B2 IrAl [Pm-3m] was studied in DFT (PBEsol), where its ν (Hill average) equals 0.325, its polycrystalline P-wave velocity equals 5.274 km/s, its transverse elastic wave velocity in the polycrystal equals 2.684 km/s and its Debye temperature from elastic wave velocities equals 376.9 K. In the lab, unstrained InN (P63mc) shows a Debye temperature of 660 K (calorimetric, fit over narrow temperature range, heat capacity Debye fit). Within DFT (PBE), rock-salt InN [Fm-3m] (on the lattice of ScN) is found to have a ν (Hill average) of 0.288, a polycrystalline P-wave velocity of 7.039 km/s, a transverse elastic wave velocity in the polycrystal of 3.839 km/s and a Debye temperature from elastic wave velocities of 564.3 K. L12 ScIn$_3$ was studied in optB86b-vdW, where its ν (Hill average) equals 0.325, its polycrystalline P-wave velocity equals 3.618 km/s, its transverse elastic wave velocity in the polycrystal equals 1.843 km/s and its Debye temperature from elastic wave velocities equals 217.2 K. cubic PbZrO$_3$ [No. 221] was studied in DFT (PBE), where its ν (Hill average) equals 0.286, its polycrystalline P-wave velocity equals 5.764 km/s, its transverse elastic wave velocity in the polycrystal equals 3.154 km/s and its Debye temperature from elastic wave velocities equals 427.5 K. Within DFT (PBE), Mg$_3$GaP [No. 221] is found to have a ν (Hill average) of 0.297, a polycrystalline P-wave velocity of 5.195 km/s, a transverse elastic wave velocity in the polycrystal of 2.792 km/s and a Debye temperature from elastic wave velocities of 323.6 K. Experimentally, Si (Fd-3m) has a Poisson's ratio of 0.22 (diamond, single crystal), a Knoop hardness of 1150 kgf/mm² (cubic, 298 K), a longitudinal speed of sound of 8.43 km/s (approximate, anisotropic), a transverse speed of sound of 5.34 km/s and a Debye temperature of 645 K (cubic, single crystal). Within GFN1-xTB (tight binding), Si-I is found to have a ν (Hill average) of 0.265, a calculated Vickers hardness (empirical relation) of 7.072 GPa, a polycrystalline P-wave velocity of 8.309 km/s, a transverse elastic wave velocity in the polycrystal of 4.698 km/s and a Debye temperature from elastic wave velocities of 555.4 K. SiAs$_2$ [No. 205] (on the lattice of SiP2) was studied in PBE+D3, where its ν (Hill average) equals 0.296, its polycrystalline P-wave velocity equals 6.764 km/s, its transverse elastic wave velocity in the polycrystal equals 3.639 km/s and its Debye temperature from elastic wave velocities equals 484.3 K. GeSiO4 [F-43m] was studied in r2SCAN meta-GGA, where its ν (Hill average) equals 0.358, its polycrystalline P-wave velocity equals 9.024 km/s, its transverse elastic wave velocity in the polycrystal equals 4.239 km/s and its Debye temperature from elastic wave velocities equals 535.2 K. Within DFT-LDA, cubic LaAlO$_3$ is found to have a ν (Hill average) of 0.217, a polycrystalline P-wave velocity of 7.890 km/s, a transverse elastic wave velocity in the polycrystal of 4.742 km/s and a Debye temperature from elastic wave velocities of 713.0 K. Within r2SCAN meta-GGA, Ca$_6$AuSiN$_2$ [No. 225] (on the lattice of Ca6SiGeN2) is found to have a ν (Hill average) of 0.237, a polycrystalline P-wave velocity of 5.558 km/s, a transverse elastic wave velocity in the polycrystal of 3.264 km/s and a Debye temperature from elastic wave velocities of 384.7 K. In experiments on unstrained PbSe (Fm-3m), the Poisson's ratio is 0.29 (300 K, from measured sound speeds, ultrasonic pulse-echo) and the transverse speed of sound is 1750 m/s (300 K, ultrasonic pulse-echo). In experiments on unstrained PbSe (NaCl type, Fm-3m), the longitudinal speed of sound is 3220 m/s. In experiments on unstrained PbSe (cubic, Fm-3m), the Debye temperature is 138 K (single crystal). PbSe [No. 225] (on the lattice of PbS) was studied in r2SCAN meta-GGA, where its ν (Hill average) equals 0.306, its polycrystalline P-wave velocity equals 3.826 km/s, its transverse elastic wave velocity in the polycrystal equals 2.024 km/s and its Debye temperature from elastic wave velocities equals 226.1 K. Within DFT (PBEsol), MgTe [No. 216] is found to have a ν (Hill average) of 0.356, a polycrystalline P-wave velocity of 3.708 km/s, a transverse elastic wave velocity in the polycrystal of 1.752 km/s and a Debye temperature from elastic wave velocities of 182.3 K.